Simulation summary

formula	space group	system	theory	remark	result
transition state for gas-phase ligand exchange between GaH(CH3)2 and AlH3 to give GaH2(CH3) and AlH2(CH3)	-	step 2 of 2 on the singlet surface	ωB97X-D3(BJ)	-	imaginary frequency magnitude 205 1/cm; additional inter-reactant Ga–Al bond distance 2.80 Å; bond order (Mayer) of the additional Ga···Al bonding interaction between the reactants 0.23; Hirshfeld fragment charge (first reactant) 0.08 e
amorphous In-Ga-Zn oxide (In:Ga:Zn = 1:3:2)	-	O atom (bonded to 2 In and 2 Ga at 1.89 to 2.32 Å), defect-free, quenched sample 6	LAK on r2SCAN geometries	such values missed their lab check; a learned potential made the glass	C_Q (e²qQ/h) of ¹⁷O -2.87 MHz
wurtzite GaN	P63mc	interstitial Cl, charge +1, no free-carrier scattering, averaged over directions	r2SCAN + T-matrix and Boltzmann transport	this method missed its lab check on dopants that give free carriers; the defect's scattering is probably a little low	k_L (300 K, defect conc. 1e17 cm⁻³) 238 W m⁻¹ K⁻¹; lattice thermal conductivity at 300 K for a defect concentration of 1 × 10¹⁸ cm⁻³ 225 W m⁻¹ K⁻¹; lattice thermal conductivity (LTC) with 1 × 10^19 defects/cm^3 at T = 300 K 170 W m⁻¹ K⁻¹; lattice thermal conductivity κ_L (300 K, 1e20 defects/cm³) 69.3 W m⁻¹ K⁻¹; κ_L at 300 K with 1 × 10²¹ defects/cm³ 19.3 W m⁻¹ K⁻¹
otherwise clean (110)-oriented GaSb surface	-	reaction Ga(CH3)2* → GaCH3* + CH3* (decomposition of an adsorbed fragment; the group's CH3 moves to a surface Ga atom that is three or more bonds from its site, and its Ga atom bonds to a surface Sb atom that is two bonds from its site) at two bonded surface atoms (Ga-CH3 and Sb-Ga(CH3)2), surface cell area 1.58 nm²	RPBE//r2SCAN+rVV10	r2SCAN+rVV10 missed its lab check on barriers; a lower path may exist	energy barrier from a local minimum to a saddle point, largest along the path 0.97 eV; activation energy of the reverse reaction 0.37 eV
hydroxylated hexagonal La2O3(0001), with 10.0 OH per nm²	-	reaction OH* + aniline → NHPh* + H2O (surface group's replacement), 1.20 nm² cell	r2SCAN+rVV10	the saddle covers only part of the step; the saddle may be that of another motion	d(H–O) at the TS (bond formed) 0.96 Å; d(La–N) at the TS (bond formed) 3.14 Å; TS bond length of the N–H bond that is cleaved 2.80 Å; R(La-O) in the transition-state geometry, shorter of the two bonds broken 2.67 Å; TS bond length of the longer of the two La–O bonds that are cleaved 2.77 Å; lower bound on ν_imag at the transition state 154 1/cm
zinc-blende gallium phosphide	-	zinc–zinc complex (ZnGa–ZnGa), charge -1, spin 1/2, about C2v symmetry, nucleus: Zn with 4 P at 2.35 to 2.39 Å, part of the defect, 2.39 Å from the atom with the most spin, mean of 2 alike	r2SCAN on HSE06 geometries	probably depends on the cell's size; the isotropic part lacks core polarization	⁶⁷Zn Fermi contact parameter a -10.6 MHz; Zn-67 anisotropic HFCC A_dip (A∥ = A_iso + 2A_dip) 3.05 MHz
reaction Al(CH3)3* → Al(CH3)2* + CH3* on Al-terminated RuAl(100) precovered with 1.9 chd per nm²	-	1.61 nm² cell, chd: 1,3-cyclohexadiene	rev-vdW-DF2	this method missed its lab check on clean surfaces' barriers; the program warned about an electronic state	reverse activation barrier from the separately adsorbed products 0.68 eV
niobium disilicide (NbSi2)	P6_222	substrate-free layer, 1.13 nm thick, parallel to the (10-11) plane, 29 atomic layers, symmetric Si termination, as-cut d_12 = 0.67 Å to the subsurface Si layer	PBEsol + non-self-consistent spin-orbit coupling on rescaled r2SCAN geometries	partly reconstructed from the ideal cut	N(E_F) 0.347 states/(eV atom)
reaction Ti(N(CH3)2)2Cl2* → Ti(N(CH3)2)Cl2* + N(CH3)2* on Al-terminated γ-TiAl(110) precovered with 7.3 Cl per nm²	-	1.37 nm² surface supercell	optB88-vdW//rev-vdW-DF2	the same calculation in rev-vdW-DF2 missed its lab check on clean surfaces' barriers; the layer has a lower arrangement that the search missed; the surface itself rearranges; counts from the reactant's rearranged layer; the top may be too high, as its layer is in a higher form than the reactant's; the search may have missed a lower arrangement of the layer; may include a further rebuilding of the surface; the layer is metastable; any barrier to entering the layer is left out	energy of the activated complex relative to the reactant in the gas phase -0.13 eV
amorphous ternary oxide containing gallium and zinc in a mole ratio of 1 to 1	-	Ga atom (bonded to 4 O; 1.82 Å from the defect) at an O vacancy (charge +2; the missing O was bonded to 2 Ga and 2 Zn; nearest metals Ga at 1.8 Å, Ga at 2.0 Å, Zn at 2.1 Å, Zn at 2.6 Å and Zn at 3.4 Å)	DFT (r2SCAN)	not checked against measurements; a learned potential made the glass; without the cell's charged background, about 0.2 eV higher per unit of positive charge; with the core hole its sign may differ	initial-state Ga 1s core-level binding energy shift relative to the Ga average in the defect-free film 0.15 eV; defect-induced initial-state shift in the Ga 1s binding energy of the same atom 0.19 eV
molybdenum at the coincidence-lattice interface of rhodium (111) with the tantalum-terminated (0001) face of WC-type TaN	-	1.00 nm² of interface per solute atom, surface cell ratio 16:13, relative rotation 13.9°, residual TaN strain 1.5% / 1.5%	RPBE	not checked against measurements; an idealized interface, with no sites tried inside the TaN	E_seg,min (from a bulk Rh substitutional site, negative if bound) 0.17 eV
monoclinic HfO2	P21/c	Si on Hf's site next to W on Hf's site, net spin 2 μB at charge -2 and 1 μB at charge -3, in a metastable form at charge -2	DFT (r2SCAN)	the pair isn't bound at some charges; one charge would lose its carrier to a band; the host also self-traps holes; such values missed their lab check	full width at half maximum of the emission band at 0 K for hole capture at charge -3 0.46 eV
quartz (silica)	P3_221	zirconium–nitrogen complex (ZrSi–NO), minimum-energy configuration at every charge state	hybrid DFT (HSE06)	the pair may not be bound; the supercell may bias an open shell's anisotropy; not checked against measurements	dE_f/dε for biaxial strain in the (001) plane, tension positive, q = 0 -99 meV/%; strain derivative of the defect formation energy for uniaxial stress along [100] (tensile strain positive), charge state 0, minimum over defect orientations -82 meV/%; rate of change of the formation energy with uniaxial-stress tensile strain along [100], q = 0, highest value over orientations 16 meV/%
amorphous phase of In-Ga-Zn-O with 1:4:1 cation stoichiometry	-	O atom (bonded to 1 In, 1 Ga and 1 Zn; 3.88 Å from the defect) at an O vacancy holding one H (charge +1; as H on metal; the missing O was bonded to 2 Ga and 1 Zn; nearest metals Ga at 1.9 Å, Ga at 1.9 Å, Zn at 2.3 Å, Zn at 3.6 Å and Zn at 3.7 Å)	HSE06 on r2SCAN geometries	such values missed their lab check; a learned potential made the glass	C_Q (e²qQ/h) of ¹⁷O 4.26 MHz
In/F co-doped CaTiO3 perovskite (1 In replacing Ti and 1 F replacing O per 8 f.u.)	-	lowest-energy config. found, stress = 0, SG P1, pseudocubic a ≤ b ≤ c	r2SCAN+rVV10	not checked against measurements; functionals disagree on how polar it is; includes local shifts around the defects	average polar shift of Ti in the a direction 0.030 Å; average polar displacement of Ti along b 0.035 Å; mean Ti polar displacement ⟨u_c⟩ 0.040 Å
amorphous phase of In-Ga-Zn-O with 4:1:1 cation stoichiometry	-	Zn atom (bonded to 4 O; 2.51 Å from the defect) at interstitial H (charge +1; as a hydroxyl; nearest metals Zn at 2.4 Å, Zn at 2.5 Å, In at 2.6 Å, Ga at 2.6 Å and Ga at 2.8 Å)	LAK on r2SCAN geometries	such values missed their lab check; a learned potential made the glass	⁶⁷Zn quadrupolar coupling constant C_Q 10.9 MHz
gas-phase ligand exchange between TiHF3 and BH3 to form TiH2F2 and BH2F	-	-	r2SCAN-D4//ωB97X-D3(BJ)	not checked against measurements	molar reaction enthalpy Δ_rH at T = 298 K 78.5 kJ/mol
amorphous In-Ga-Zn oxide (In:Ga:Zn = 5:1:6)	-	O atom (bonded to 2 In and 2 Zn; 3.11 Å from the defect) at an O vacancy (charge 0; the missing O was bonded to 2 In and 2 Zn; nearest metals In at 1.8 Å, In at 1.9 Å, Zn at 2.0 Å, Zn at 2.6 Å and Ga at 3.7 Å)	LAK on r2SCAN geometries	such values missed their lab check; a learned potential made the glass	C_Q (e²qQ/h) of ¹⁷O 2.04 MHz
reaction Ir(EtCp)(chd)* → Ir(EtCp)* + chd* on Ir(111) precovered with 5.6 CO per nm²	-	1.61 nm² cell, chd: 1,3-cyclohexadiene	rev-vdW-DF2	this method missed its lab check on clean surfaces' barriers; the barrier may be too high, as the path starts above the reactants' lowest state; any barrier to entering the layer is left out; DFT didn't follow the whole path	energy of the activated complex relative to the reactant in the gas phase 0.13 eV
one S atom on free-standing monolayer 1H-WS2 with one S vacancy in the upper face	-	-	r2SCAN+rVV10	r2SCAN+rVV10 missed the one such barrier measured; bonds of the sheet break open; the guest pulls one of the sheet's atoms from its place; the atom probably desorbs more easily than it passes; changing places with one of the sheet's atoms may be far easier	barrier for passage through the layer for an atom arriving from above, measured from where it lands 7.36 eV; barrier to pass through the sheet from where it lands, from below 3.16 eV
WS2 (monolayer)	-	one impact of a neutral 50 eV Ar atom, 0° incidence, targeted 0.1 Å from the highest atom, which is S, passing 0.10 Å from S level with the top and 1.73 Å from W 1.6 Å under the top, 0 K slab	PBEsol molecular dynamics	not checked against measurements; one trajectory, not a mean	kinetic energy of the reflected argon atom 0.77 eV; E_f/E_i of the scattered Ar 1.5 %
S-doped GaAlAs2 (P-4m2, 1.56% of As sites substituted, 3.4×10²⁰ cm⁻³)	-	non-SOC calculation, ordered alloy host at its undoped r2SCAN lattice constants, periodic neutral impurity array	LAK on r2SCAN geometries	not checked against measurements	calculated band gap of the pristine host 1.812 eV
H at an interstitial site in amorphous In-Al-Zn oxide (In:Al:Zn = 3:1:2 at. ratio)	-	charge +1, H bonded to an O whose neighbours are Zn at 1.99 Å, In at 2.23 Å, In at 2.50 Å, next O at 2.63 Å from the H	DFT (r2SCAN)	a learned potential made the glass; this method's wavenumbers just missed their lab check	harmonic O–H stretch wavenumber 3658 1/cm; O–H bond distance 0.971 Å; q_Bader(H) 0.59 e
diffusion of the Si self-interstitial along the coincidence interface of tetragonal MoSi2(110) with TiN(001)	-	periodic interface cell with 6:12 surface cells, 1.7° between the lattices, TiN strain 2.7% × -3.8%	DFT (r2SCAN)	this method missed its lab check; an idealized interface	[-111] migration barrier 1.14 eV; migration barrier in the plane, perpendicular to [-111] 1.14 eV; lowest-direction migration energy relative to bulk 0.72 eV; migration barrier in the easiest direction minus the bulk's, plus the segregation energy -2.97 eV
amorphous ternary oxide containing indium and zinc in a mole ratio of 1 to 1	-	O atom (bonded to 2 In and 2 Zn; 3.94 Å from the defect) at an O vacancy (charge 0; the missing O was bonded to 3 In and 1 Zn; nearest metals Zn at 1.6 Å, In at 2.0 Å, In at 2.0 Å, In at 2.9 Å and In at 3.1 Å)	DFT (r2SCAN)	such values missed their lab check; a learned potential made the glass	C_Q (e²qQ/h) of ¹⁷O 2.86 MHz; electric field gradient asymmetry parameter 0.52
amorphous phase of In-Ga-Zn-O with 1:1:2 cation stoichiometry	-	O atom (bonded to 2 Ga and 1 Zn; 3.38 Å from the defect) at interstitial H (charge -1; as H on metal; nearest metals Zn at 1.7 Å, Ga at 1.7 Å, Zn at 2.6 Å, Ga at 3.2 Å and In at 3.3 Å)	LAK on r2SCAN geometries	such values missed their lab check; a learned potential made the glass; usually not the lowest form at this charge; includes a lasting rearrangement of the glass	C_Q (e²qQ/h) of ¹⁷O 3.62 MHz
nickel monosilicide (NiSi)	Pnma	bromine interstitial defect (Br(i)), Br on the Si site with the host atom pushed off it, p(Br2) = 1 bar, assuming no compound formation	PBEsol on rescaled r2SCAN geometries	not checked against measurements; the small cell strains the interstitial, raising its energy	base-10 logarithm of the solid solubility of bromine at 100 °C in atoms per matrix atom -74.6; base-10 logarithm of the solid solubility of bromine at 400 °C in atoms per matrix atom -43.5; base-10 logarithm of the solid solubility of bromine at 800 °C in atoms per matrix atom -29.0
As dangling bond bonded to three Ga in the HfO2/GaAs(110) interfacial region	-	1.2 Å into the GaAs from interface 2, the lower (110) face of GaAs against HfO2, total charge 0, reaction: As• + NH3 → As-NH2 + H	hybrid DFT (HSE06)	one path at one site in one model; the released atom ends up bonded, not free; not checked against measurements	forward reaction barrier 2.28 eV; reverse reaction barrier 0.33 eV; reaction energy 1.95 eV
rupture of the Si-N bond of Si(NH2)(OH)2-N(SiH3)2 (cluster model of silicon nitride) in aqueous solution by the anion HO2⁻ with its O-O bond kept	-	associative pathway, 3 additional explicit waters, etchant concentration 1 mol/L	LC-ωPBE-D3(BJ)/SMD//B3LYP-D4	this method missed its lab check; ωB97M-V's Si-N barriers are far below those from measured etch rates	Gibbs free energy barrier at 25 °C (largest rise from the reactants or any preceding minimum) 57.6 kJ/mol; log₁₀(k_TST/s⁻¹) per bond (25 °C, [etchant] = 1 M) 2.7
amorphous ternary oxide containing gallium and zinc in a mole ratio of 5 to 1	-	Ga atom (bonded to 4 O; 2.83 Å from the defect) at an O vacancy holding one H (charge +1; as H on metal; the missing O was bonded to 2 Ga and 1 Zn; nearest metals Ga at 1.6 Å, Zn at 2.3 Å, Ga at 2.8 Å, Ga at 2.8 Å and Ga at 3.2 Å)	DFT (r2SCAN)	not checked against measurements; a learned potential made the glass; without the cell's charged background, about 0.2 eV higher per unit of positive charge; with the core hole its sign may differ	initial-state Ga 1s core-level binding energy shift relative to the Ga average in the defect-free film 0.35 eV; defect-induced initial-state shift in the Ga 1s binding energy of the same atom 0.09 eV
amorphous ternary oxide containing gallium and zinc in a mole ratio of 1 to 2	-	O atom (bonded to 1 Ga and 3 Zn at 1.88 to 2.15 Å) (the lower in coupling of 2 such), quenched structure 3, no defects	LAK on r2SCAN geometries	such values missed their lab check; a learned potential made the glass	C_Q (e²qQ/h) of ¹⁷O -2.56 MHz
In dangling bond (backed by two P and one O) with Si in place of the In near the interface of Al2O3 on In-terminated InP(001)	-	in the InP layer, 0.3 Å from its lower cation-terminated (001) boundary with Al2O3 (interface 2)	hybrid DFT (HSE06)	one site in one model; the defect moves or rebonds away from this site; this method missed its lab check	isotropic hyperfine coupling constant A_iso of the 29Si nucleus with the most spin density, charge state +1 -976.1 MHz